Calculated properties

Compound & Symmetry & System & Functional & Result \\
\hline
CoMn$_{2}$S$_{2}$O$_{4}$ & Cm & +1.6% uniaxial strain along [010] & r2SCAN+rVV10 & d$_{max}$ from Co to its first coordination shell 1.905 angstrom; mean strain normal to the load axis -0.506 % \\
Al$_{3}$NiCo & Imm2 & -1% biaxial strain in the (100) plane & DFT-r2SCAN & d$_{max}$ from Co to its first coordination shell 2.434 angstrom; strain perpendicular to the (100) plane 0.803 % \\
CoZr$_{2}$Ge$_{2}$ & C2/m & at 20 GPa & DFT-r2SCAN & d$_{max}$ from Co to its first coordination shell 2.362 angstrom; relative volume change -9.836 % \\
CoCuP$_{2}$O$_{7}$ & C2 & at 8 GPa & DFT-PBEsol & d$_{max}$ from Co to its first coordination shell 2.030 angstrom; relative volume change -5.183 % \\